Calculated properties

compound & space group & method & B$_0$ [GPa] \\
\hline
L12 Ni$_3$Ge & - & r2SCAN & 215 \\
Be6SiO8 & Pnma & r2SCAN & 184 \\